At the r2SCAN meta-GGA level, a fluorine interstitial (F_i) in monoclinic ZrO2 (P2_1/c, No. 14) (remark: the guest may have taken a host atom's site) shows a shortest F–Zr separation, defect charge +3 of 2.19 Å.